| crystal | symmetry | system | theory | remark | result |
|---|---|---|---|---|---|
| cubic AuAl2 (purple gold) | Fm-3m | CaF2-type, under uniaxial tensile stress along [100] | RPBE | the same calculation in r2SCAN missed its lab check; in r2SCAN an instability sets in before the peak | ideal strength in tension (first peak of the true stress vs. strain curve) 15.7 GPa |
| tetragonal MoSi2 (molybdenum disilicide) | I4/mmm | C11b-type structure, tensile axis [110], uniaxial stress state | RPBE | the same calculation in r2SCAN missed its lab check; in r2SCAN an instability sets in before the peak | ideal strength in tension (first peak of the true stress vs. strain curve) 36.8 GPa |
| tetragonal WSi2 (tungsten disilicide) | I4/mmm | C11b lattice, tensile axis [100], 4 GPa isotropic pressure maintained, all other σ_ij relaxed, σ and ε taken from the pressurized state | RPBE | not checked against measurements; in r2SCAN an instability sets in before the peak | ideal strength in tension (first peak of the true stress vs. strain curve) 35.6 GPa; engineering tensile strain at peak stress 14.3 % |
| Σ9 (114)[1-10] symmetric tilt grain boundary in bcc Mo | - | elongated perpendicular to the interface at 0 K, in-plane lattice constrained, 36-site bicrystal, least width 4.5 Å, interfaces separated by 14 Å, 520 eV cutoff | r²SCAN | not checked against measurements; usually a few % past an instability | peak normal stress σ_max in an ab initio tensile test 27.3 GPa |
| GaN | P63mc | ordered alloy with Al on 1 of 2 Ga sites, wurtzite structure, neutral GaAlN2 cell of symmetry P3m1, Al fills whole (0001) planes, in tension along [0001], other stresses relaxed | r²SCAN | not checked against measurements; earlier instabilities weren't tested | ideal strength in tension (first peak of the true stress vs. strain curve) 38.1 GPa; engineering tensile strain at peak stress 15 %; change in ideal tensile strength relative to the pure host 10.3 % |
| LiNbO3 | R3c | LiNbO3-type structure, in tension along [10-11], other stresses relaxed | RPBE | the same calculation in r2SCAN missed its lab check; the structure may change to another form before the highest stress; in r2SCAN an instability sets in before the peak | ideal strength in tension (first peak of the true stress vs. strain curve) 5.90 GPa |
| cubic MgO (magnesia) | Fm-3m | [111] tensile deformation with full transverse and shear relaxation | PBEsol | the same calculation in r2SCAN missed its lab check; in r2SCAN an instability sets in before the peak | ideal strength in tension (first peak of the true stress vs. strain curve) 72.5 GPa |
| GaAs (gallium(III) arsenide) | F-43m | ordered alloy with Cd substituting for 1 of 8 Ga atoms, electrically neutral F-43m cell of Ga7CdAs8, tensile test along [111], fully relaxed apart from the imposed strain | PBEsol | not checked against measurements; earlier instabilities weren't tested | ideal strength in tension (first peak of the true stress vs. strain curve) 11.6 GPa; engineering tensile strain at peak stress 16.2 %; change in ideal tensile strength relative to the pure host -9.6 % |
| interstitial O at the Σ3 (111)[1-10] symmetric tilt grain boundary in bcc W | - | one O atom per 0.17 nm² of boundary, pulled along its normal at 0 K with the lateral lattice held, 30-site bicrystal 4.5 Å across at its narrowest with boundaries 14 Å apart | r²SCAN | not checked against measurements; usually a few % past an instability | peak normal stress σ_max in an ab initio tensile test 19.7 GPa |
| hexagonal Si3N4 (silicon nitride) | P6_3/m | β-Si3N4 type, [2-1-13] tension, other stress components relaxed | PBEsol | the same calculation in r2SCAN missed its lab check; the crystal gives way abruptly | ideal strength in tension (first peak of the true stress vs. strain curve) 39.5 GPa |
| Rh | Fm-3m | under a constant hydrostatic tension of 2 GPa, in tension along [100], other stresses relaxed, stress and strain counted from the hydrostatic state | r²SCAN | not checked against measurements; run without spin, though a magnetic state lies lower at the highest stress; in r2SCAN an instability sets in before the peak | ideal strength in tension (first peak of the true stress vs. strain curve) 35.0 GPa; engineering tensile strain at peak stress 30 % |
| NiSi | Pnma | MnP-type structure, axes b < a < c, in tension along [101], other stresses relaxed | PBEsol | the same calculation in r2SCAN missed its lab check; not well converged with the k-mesh, so an early peak may not be real; the crystal gives way abruptly | ideal strength in tension (first peak of the true stress vs. strain curve) 5.52 GPa |